{"compound": "orthorhombic LiLa2HO3", "space_group": "Immm", "method": "r2SCAN", "electron effective mass [electron masses]": 0.76}
{"compound": "orthorhombic Ca5In2", "space_group": "Ibam", "method": "r2SCAN", "formation energy [eV per atom]": -0.4}
{"compound": "triclinic Mg2FeO3", "space_group": "P-1", "method": "r2SCAN", "mean spins with what they induce (Fe) [μB]": 3.95}
{"compound": "PrVO4", "space_group": "I41/amd", "method": "r2SCAN", "bulk over shear modulus": 3.08, "longitudinal sound speed [km/s]": 6.10, "transverse sound speed [km/s]": 2.91, "mean sound speed [km/s]": 3.27, "Debye temperature [K]": 396, "minimum lattice thermal conductivity [W/(m K)]": 1.1}
{"compound": "tetragonal Ru4AuGa5", "space_group": "P4/mmm", "method": "r2SCAN", "nearest neighbours (Ru–Ga) [Å]": 2.51, "nearest neighbours (Au–Ga) [Å]": 2.78}
{"compound": "orthorhombic Zr2TiIr2In3", "space_group": "Amm2", "method": "r2SCAN", "nearest neighbours (Ti–Ir) [Å]": 2.69, "nearest neighbours (Zr–Ir) [Å]": 2.78, "nearest neighbours (Ir–In) [Å]": 2.88}
{"compound": "BaMgIn2Al", "space_group": "I-4m2", "method": "r2SCAN", "shear modulus [GPa]": 30.2, "Young's modulus [GPa]": 73.4, "Poisson ratio": 0.21, "density [g/cm³]": 4.98, "hydrostatic bulk modulus [GPa]": 42.9, "universal anisotropy index": 0.15}
{"compound": "Sc6BiAs2Te3", "space_group": "C2/m", "method": "r2SCAN", "absorption of a small sphere in water (400 to 700 nm) [μm²/μm³]": 12, "absorption of a small sphere in water (700 to 1350 nm) [μm²/μm³]": 9.0}
{"compound": "monoclinic Ba3Ca2Au4", "space_group": "C2/m", "method": "r2SCAN", "absorption of a small sphere in water (400 to 700 nm) [μm²/μm³]": 44, "absorption of a small sphere in water (700 to 1350 nm) [μm²/μm³]": 6.4}
{"compound": "monoclinic Cs2HAsO4·2H2O", "space_group": "P2_1/c", "method": "r2SCAN", "mean Bader basin volume (Cs) [Å³]": 35.8, "mean Bader basin volume (H) [Å³]": 1.7, "mean Bader basin volume (As) [Å³]": 8.3, "mean Bader basin volume (O) [Å³]": 18.7}
{"compound": "SrAg10Zn2", "space_group": "Fmmm", "method": "r2SCAN", "volume [Å³ per atom]": 19}
{"compound": "triclinic LiCr(PO4)(OH)", "space_group": "P-1", "method": "r²SCAN+U", "other spins edge below the valence band top [eV]": 0.98, "other spins edge above the conduction band bottom [eV]": 0.76}